DFT results

amorphous In-Ga-Zn oxide (In:Ga:Zn = 3:1:2), O atom (bonded to 2 In and 1 Zn; to 4 In without the defect; 1.78 Å from the defect) at an O vacancy (charge +2; the missing O was bonded to 3 In and 1 Zn; nearest metals Zn at 1.9 Å, In at 1.9 Å, In at 2.6 Å, In at 2.9 Å and In at 3.0 Å)
functional: HSE06 on r2SCAN geometries
remark: such values missed their lab check; a learned potential made the glass
¹⁷O C_Q: -3.50 MHz

Ge, O interstitial adjacent to an O interstitial (O_i–O_i), at the measured lattice, charge 0, atom: Ge with 2 O at 1.79 Å and 2 Ge at 2.40 Å, 1.8 Å from the defect
functional: HSE06 ΔSCF on r2SCAN geometries
remark: such values missed their lab check; one k-point can split like atoms by about 0.3 eV; it made Ge-O's shifts about four times too small; r2SCAN's shift here is over 25% off that measured for like bonds
ΔE_B(Ge 2p) relative to the perfect crystal: 0.45 eV

a-SiO2 with a surface fluorine concentration of 4.1 at./nm², etch step (*O)2SiF2 + HF(g) → (*O)SiF3 + *OH (HF breaking the Si-O back bond), cleavage of the 1.61 Å bond of the Si initially coordinated by F at 1.56 and 1.58 Å and O at 1.60 and 1.61 Å, cell area 1.45 nm²
functional: transition-state theory on HSE06-D3(BJ)//r2SCAN+rVV10
remark: r2SCAN+rVV10 missed its lab check on barriers; one patch of a glass that a learned potential made; one site of one small amorphous model; the surface is metastable, as it has a lower form
log10 of the forward rate per vacant site (s⁻¹) from the gas at a reactant partial pressure of 1 Torr and 25 °C: -11.6
log10 of the forward rate per vacant site (s⁻¹) from the gas at a reactant partial pressure of 1 Torr and 250 °C: -5.6
log10 of the forward rate per vacant site (s⁻¹) from the gas at a reactant partial pressure of 1 Torr and 600 °C: -2.4
log10 of the elementary-step rate constant in s⁻¹ from the adsorbed state at T = 25 °C: -4.7
log10 of the elementary-step rate constant in s⁻¹ from the adsorbed state at T = 250 °C: 2.3

2H-WS2 (P63/mmc) with Nb on 3.12% of the W sites (5.7×10²⁰ cm⁻³), bulk layered crystal, periodic array of neutral dopants, at the undoped r2SCAN+rVV10 lattice, no spin-orbit coupling
functional: TASK on r2SCAN+rVV10 geometries
remark: the same calculation in HSE06 missed its lab check
hole optical effective mass: 0.750 mₑ
unscreened Drude plasma energy: 1.03 eV

pseudomorphic Pb on single-layer WSe2
functional: rev-vdW-DF2
remark: the same calculation in r2SCAN+rVV10 missed its lab check on wetting
layer 1 addition energy per atom, relative to the equilibrium bulk metal (negative: wets): 0.47 eV
layer 2 addition energy per atom, relative to the equilibrium bulk metal: -0.06 eV
layer 3 addition energy per atom, relative to the equilibrium bulk metal: 0.14 eV
areal energy cost of depositing the first monolayer from the bulk metal (negative if favorable): 0.79 J m⁻²

dissociation of adsorbed W(CH3)5 into adsorbed W(CH3)4 and CH3 on the Si-terminated (112) surface of tetragonal WSi2
functional: rev-vdW-DF2
remark: this method missed its lab check; further bonds break past the saddle
activation barrier relative to the adsorbed reactant: 0.09 eV

freestanding ZrO2 membrane with (110) faces and 8 cation layers, derived from the monoclinic P21/c polymorph, 1 O removed per 39 Å² of each surface, with 2 Cl added in place of each
functional: PBEsol on r2SCAN+rVV10 geometries
remark: not checked against measurements
surface energy σ (mean of both faces, relative to the crystal and free HCl and H2O at 0 K): 0.5 J m⁻²
energy with respect to the bulk monoclinic (P21/c) phase and isolated HCl and H2O molecules at 0 K: 164.7 meV per cation
E(products) − E(reactants) per O replaced by 2 Cl when the clean slab reacts with HCl and liberates H2O: -1.984 eV
magnitude of the vacuum-level offset between the two faces: 0.00 eV

Si(100)-(2×1), with one OH and one H on each dimer, and every OH on the same side of the row, band of the symmetric Si-C stretch of CH3 bonded to Si (mixed with the symmetric Si-O stretch of O bonded to two Si; rock of CH3 bonded to Si; one mode per cell) at the reacting site after the step O-H* + SiMe3(NMe2) → O-SiMe3* + HNMe2, 1.2 nm² cell
functional: GGA-PBEsol
remark: the product may have lower forms
harm. freq.: 638 cm-1

a-HfO2 with a surface OH coverage of 6.7 per nm², reaction C3H7Cl2Si* + H2O → C3H8Cl2OSi + H* at a full inhibitor layer of trichloro(propyl)silane (bound by Si(nPr)Cl3 + H* → SiC3H7Cl2* + HCl; 2.5 per nm²), surface cell area 1.19 nm², p = 10 Pa
functional: transition-state theory on rev-vdW-DF2//r2SCAN+rVV10
remark: r2SCAN+rVV10 missed its lab check on layers' densities and losses; a higher saddle may lie on the way; a lower path may exist; one patch of a glass that a learned potential made; other bonds change too; the loss may only thin the layer; with estimated vibrations
log10 of the site-normalized net reaction rate in s⁻¹ at 150 °C, with competing channels neglected: -10.3
log10 of the site-normalized net reaction rate in s⁻¹ at 250 °C, with competing channels neglected: -8.3
log10 of the site-normalized net reaction rate in s⁻¹ at 350 °C, with competing channels neglected: -6.9
log10 of the site-normalized net reaction rate in s⁻¹ at 450 °C, with competing channels neglected: -5.9

β-Ga2O3 (C2/m), Ta incorporated on the Ga sublattice (TaGa), 4i lattice site bonded to 6 O, mean bond length 2.00 Å, best-case growth environment, elemental-referenced chemical potentials of -2.49 eV (Ta) and -0.17 eV (Ga)
functional: r2SCAN with HSE06 band edges + a polaron self-interaction correction
remark: a lower state may be missing; not checked against measurements
defect formation energy at the valence band maximum (q = +1): -2.34 eV

bare tungsten(110), reaction MoCp2H2 → MoH(C5H5)2* + H* (MoCp2H2 = bis(cyclopentadienyl)dihydridomolybdenum) at a full inhibitor layer of (dimethylamino)trimethylsilane (bound by SiMe3(NMe2) → SiC5H14N* + ½ H2; 2.0 per nm²), simulation cell cross-section 1.48 nm²
functional: r2SCAN+rVV10
remark: the inhibitors move aside, over an unknown barrier
Mo–H distance of the forming or breaking bond in the activated complex: 2.23 Å
Mo–W distance of the forming or breaking bond in the activated complex: 2.89 Å
H–W distance of the forming or breaking bond in the activated complex: 2.26 Å

clean TiN(100), reaction MoOF4 → MoOF3* + F* at a full inhibitor layer of acetic acid (bound by AcOH → C2H3O2* + ½ H2; 5.6 per nm²), less one molecule per cell,, simulation cell cross-section 1.78 nm²
functional: rev-vdW-DF2//r2SCAN+rVV10
remark: not checked against measurements
transition-state level, with the zero of energy at the separated reactants: -2.10 eV
barrier height measured from the adsorbed state: 0.68 eV
shift of the transition-state energy by the inhibitor, inhibited less uninhibited surface, each at its best site: 1.15 eV
reaction energy before product desorption, relative to the separated reactants: -2.16 eV

the gas-phase ion-pair formation e⁻ + HfClBr2 → HfClBr⁺ + Br⁻ + e⁻
functional: CCSD(T)//ωB97X-D3(BJ)
remark: not checked against measurements
thermodynamic threshold (T = 0 K): 8.71 eV

gas-phase ion-pair process e⁻ + V(OH)3 → V(OH)2⁺ + OH⁻ + e⁻
functional: PBE0-D3(BJ)//ωB97X-D3(BJ)
remark: not checked against measurements
thermodynamic threshold (T = 0 K): 9.85 eV

amorphous InGaZnO4, O atom (bonded to 1 In, 1 Ga and 1 Zn; 2.98 Å from the defect) at an O vacancy holding one H (charge -1; as H on metal; the missing O was bonded to 1 In, 2 Ga and 1 Zn; nearest metals Zn at 1.8 Å, Ga at 2.2 Å, Ga at 2.4 Å, In at 2.5 Å and Ga at 2.9 Å)
functional: r²SCAN
remark: such values missed their lab check; a learned potential made the glass; it may ionize in a larger cell; metals trap two of the electrons, and in HSE06 such forms are almost never as stable as charge +1; includes a lasting rearrangement of the glass
¹⁷O C_Q: 5.16 MHz
asymmetry η_Q of the quadrupole coupling tensor: 0.51

SiH3-covered Si-terminated TiSi(210) surface (cell axes b < c < a), cell cross-section 0.97 nm^2
functional: rev-vdW-DF2
remark: not checked against measurements; at best metastable in rev-vdW-DF2
integral formation energy per adsorbate at 7.2 nm⁻², SiH4(g)/H2(g) references: -0.60 eV